{"compound": "L10 CoNi", "space_group": "P4/mmm", "method": "GGA-PBEsol", "formation energy [eV atom⁻¹]": 0.01}
{"compound": "2H-SiC", "space_group": "P63mc", "system": "+1.5% biaxial strain in the (0001) plane", "method": "GGA-PBE", "a [angstrom]": 3.136, "unit-cell parameter c [angstrom]": 5.058, "volumetric mass density [g/cm³]": 3.091, "average distance from each atom to its closest neighbor [angstrom]": 1.909, "shortest center-to-vertex distance in the C coordination polyhedron [angstrom]": 1.909, "distance from carbon to the furthest atom in its first coordination sphere [angstrom]": 1.914, "experiment": "unstrained SiC (2H wurtzite, P63mc): a = 3.079, c = 5.053 Å (single crystal, X-ray diffraction), density 3.2 g/cm³ (single crystal, X-ray density, X-ray diffraction)"}
{"compound": "ordered Hg₀.₂₅Cd₀.₇₅S₀.₅Se₀.₅", "space_group": "Pmm2", "method": "PBEsol+D3(BJ)", "B_0 [GPa]": 62}
{"compound": "Hg2 Pb1 S1 Te2", "space_group": "P3m1", "method": "LDA", "remark": "without LO-TO splitting", "ω_max(Γ) [1/cm]": 169}
{"compound": "ordered Cd₀.₅Zn₀.₅S", "space_group": "P3m1", "method": "PET-OMAD-S (machine-learned potential)", "volume [A^3/atom]": 21.9}
{"compound": "Mo1 Ru6 Ti1", "space_group": "P6̄m2", "method": "PET-MAD-S 1.6 (machine-learned potential)", "volume [A^3/atom]": 14.0}
{"compound": "NaLuS₂ (sodium lutetium sulfide)", "space_group": "R3̄m", "method": "HSE06@PBE", "computed band gap [eV]": 3.30}
{"compound": "CuAu-ordered InGaSb2", "space_group": "P-4m2", "system": "+1.8% shear strain between [100] and [001]", "method": "r²SCAN", "average distance from each atom to its closest neighbor [angstrom]": 2.712, "shortest center-to-vertex distance in the Ga coordination polyhedron [angstrom]": 2.677, "distance from gallium to the furthest atom in its first coordination sphere [angstrom]": 2.697}